[ωB97M-V/SMD//B3LYP-D4] HF₂⁻-induced Si–Si bond breaking in SiH(OSiH₃)(SiH₃)–SiH₃ in water (cluster model for native silicon oxide), 3 additional explicit water molecules, 1 M etchant, associative mechanism (remark: this method missed its lab check): Gibbs energy barrier at 25 °C (largest rise from the reactants or any minimum reached first) = 68.0 kJ/mol, log10 of the Eyring rate per bond in s⁻¹ (25 °C, 1 mol/L of etchant) = 0.9, log10 of the second-order Eyring rate constant per bond in L mol⁻¹ s⁻¹ (25 °C, dilute limit) = 0.9
[ωB97M-V/SMD//B3LYP-D4] aqueous-phase rupture of the Si–O linkage by the OH⁻ ion in zirconium silicate modeled as the cluster SiF₃-OZr(OH)₃, 3 additional explicit waters, etchant concentration 1 mol/L, associative mechanism, alternative to the lowest-energy path located (remark: this method missed its lab check; the metal has fewer neighbors than in many solids, so may react far more easily than its film; the metal may hold too few waters; forms with a further bridge, which can be much lower, were left out): Gibbs energy barrier at 25 °C (largest rise from the reactants or any minimum reached first) = 64.3 kJ/mol
[ωB97M-V/SMD//B3LYP-D4] HF₂⁻-mediated Si–N bond breaking in the SiF₃-NHSiH₃ cluster model of silicon nitride in water, 4 additional explicit waters, etchant concentration 1 mol/L, associative mechanism, alternative to the lowest-energy path located (remark: this method missed its lab check; ωB97M-V's Si-N barriers are far below those from measured etch rates): Gibbs energy barrier at 25 °C (largest rise from the reactants or any minimum reached first) = 32.2 kJ/mol
[r²SCAN-D4/SMD//B3LYP-D4] Ge(OH)₃-OSiH₃ + OH⁻ reaction (aqueous, Ge-O cleavage, SiGe oxide cluster model), 6 additional explicit waters, etchant concentration 1 mol/L, associative mechanism, alternative to the lowest-energy path located (remark: this method missed its lab check): Gibbs energy barrier at 25 °C (largest rise from the reactants or any minimum reached first) = 29.8 kJ/mol
[ωB97M-V/C-PCM//B3LYP-D4] the aqueous cleavage of the Ge-Si bond of GeH2(SiH3)-SiH3 (a cluster model of SiGe) by OH⁻, 2 further explicit waters, etchant at 1 mol/L, direct path with no adduct (remark: this method missed its lab check; ωB97M-V's barriers for Ge and SiGe are far above those from measured etch rates): Gibbs energy barrier at 25 °C (largest rise from the reactants or any minimum reached first) = 98.0 kJ/mol, log10 of the Eyring rate per bond in s⁻¹ (25 °C, 1 mol/L of etchant) = -4.4
[PBE0-D3(BJ)/SMD//B3LYP-D4] breaking of the Al-O bond in a cluster model of Al₂O₃, Al(OH)₂(H₂O)-OAl(OH)₂(H₂O), by aqueous H₂O₂ along a pathway that preserves the latter's O-O bond, 3 additional explicit water molecules, 1 M etchant, pathway in which the metal first binds the incoming group (remark: this method missed its lab check; the metal has fewer neighbors than in many solids, so may react far more easily than its film; the metal may hold too few waters; ωB97M-V's barriers on metals are below measured ones; forms with a further bridge, which can be much lower, were left out): Gibbs energy barrier at 25 °C (largest rise from the reactants or any minimum reached first) = 50.5 kJ/mol, log10 of the Eyring rate per bond in s⁻¹ (25 °C, 1 mol/L of etchant) = 3.9
[ωB97M-V/SMD//B3LYP-D4] Hf-O bond breaking by acid hydrolysis (H₃O⁺, aqueous) in the Hf(OH)₃-OHf(OH)₃ cluster model of HfO₂, hydrolysis reaction, 2 additional explicit waters, etchant concentration 1 mol/L (remark: this method missed its lab check; the metal has fewer neighbors than in many solids, so may react far more easily than its film; the metal may hold too few waters; ωB97M-V's barriers on metals are below measured ones; forms with a further bridge, which can be much lower, were left out): Gibbs energy barrier at 25 °C (largest rise from the reactants or any minimum reached first) = 54.7 kJ/mol, log10 of the Eyring rate per bond in s⁻¹ (25 °C, 1 mol/L of etchant) = 3.2
[PBE0-D3(BJ)/SMD//B3LYP-D4] aqueous reaction in which H₃PO₄ breaks the Sn-O bond of the Sn(OH)₃-OSn(OH)₂CH₃ cluster (a model for a tin-oxo metal oxide resist), explicit solvation by 3 extra H2O, etchant conc. 1 M, alternate mechanism to the lowest found, via initial addition of the new ligand to the metal (remark: this method missed its lab check; rough, as a constrained structure stands in for a saddle; the metal has fewer neighbors than in many solids, so may react far more easily than its film; the metal may hold too few waters; ωB97M-V's barriers on metals are below measured ones; forms with a further bridge, which can be much lower, were left out): Gibbs energy barrier at 25 °C (largest rise from the reactants or any minimum reached first) = 39.2 kJ/mol